DFT results

| compound | space group | theory | calculated Eg [eV] |
|---|---|---|---|
| Ag4Hg2Sn2Se3S5 | P1, No. 1 | HSE06 | 0.85 |